Calculated properties

When trigonal TaV2C (P-3m1) is calculated with r²SCAN, the density is 9.56 g/cm³, the energy above competing phases is 190 meV/atom, the cohesive energy is 6.53 eV/atom and the states at Fermi level is 0.82 per eV per atom. When the S interstitial in monoclinic W2NCl9 (P21/c) is calculated with the study of a defect (r²SCAN+rVV10, against HSE06's band edges), the defect's formation energy in mid-gap, under the growth that favours it is 1.26 eV and the interstitial's formation energy in mid-gap, from its element is 0.98 eV. When orthorhombic MgPt2Si (Cmcm) is calculated with r²SCAN, the volume is 15.4 Å³/atom. We ran the study of doping limits (r²SCAN, against HSE06's band edges) on ZnSnSbP (Cc) and found that its n-type doping limit below the conduction-band bottom is 0.15 eV, its p-type doping limit above the valence-band top is -0.29 eV and its lower doping limit is -0.29 eV.